AgCl, (001) film, about 11 Å thick; HSE06; ionization energy: 6.4 eV
LiCaN (010) (space group Pnma), 7.3 Å thin film; HSE06@PBE; ionization energy: 3.8 eV
Ge3Si (10-10) (space group P63mc), slab thickness 6.9 Å, H-passivated; LDA; ionization energy: 4.6 eV
Sc2AlN3 (space group P-3m1), (10-10) surface, 8.0 Å film; PBEsol; ionization energy: 3.9 eV
Na4ZnCdS4 (space group I222), (001) surface, 5.4 Å film; LDA; ionization energy: 4.9 eV
Hg2ZnTe3 (010) (space group Imm2), 20.6 Å thin film; HSE06; ionization energy: 5.4 eV
LiCuS (space group P63/mmc), (11-20) surface, 5.8 Å film; PBE; ionization energy: 5.3 eV
Si (space group C2/m), (001) surface, 11.1 Å film, hydrogen-capped; PBE; ionization energy: 5.0 eV
Ti4N4Cl3Br (space group Fmm2), 2D slab, number of layers: 2; PBE+D3(BJ) (remark: doubtful); ionization energy: 6.5 eV
In2Ga3As4Sb (11-20) (space group R3m), 6.3 Å thin film; r2SCAN; ionization energy: 5.1 eV
β-Si3N4 (space group P63/m), (0001) surface, 5.9 Å film; PBE; ionization energy: 6.1 eV
HgZnSSe (11-20) (space group R3m), 8.3 Å thin film; HSE06; ionization energy: 6.4 eV
orthorhombic CrVO4 (space group Cmcm), (110) surface, 9.2 Å film; PBE; ionization energy: 4.6 eV
HfPtS4 (space group C2/m), 2D slab, number of layers: 2; rev-vdW-DF2; ionization energy: 6.3 eV
CoSbO4 (space group I-4m2), (100) surface, 3.9 Å film; PBE; ionization energy: 6.1 eV
HfNF (space group Pmn21), (100) surface, 6.6 Å film; optB88-vdW; ionization energy: 5.1 eV
stishovite (SiO2) (space group P42/mnm), (001) surface, 16.2 Å film; PBE; ionization energy: 6.7 eV; vs measured: SiO2 (amorphous): ionisation energy 9.4 eV
NaBiS2 (11-20) (space group R-3m), 6.0 Å thin film; LDA; ionization energy: 4.7 eV
CdZnS2 (11-20) (space group R3m), 4.0 Å thin film; PBEsol+D3(BJ); ionization energy: 6.1 eV
rhombohedral GeTe (11-20), 8.4 Å thin film; HSE06@PBE; ionization energy: 5.0 eV
PbBr2, 2D slab; PBE; ionization energy: 7.0 eV
Sn3S3TeSe2, 2D slab; PBEsol (remark: doubtful); ionization energy: 6.1 eV
TlGaTe2 (space group I4/mcm), (101) surface, 10.5 Å film; HSE06@PBE; ionization energy: 4.9 eV
GaAlSb2 (11-20) (space group R3m), 8.8 Å thin film; r2SCAN; ionization energy: 4.9 eV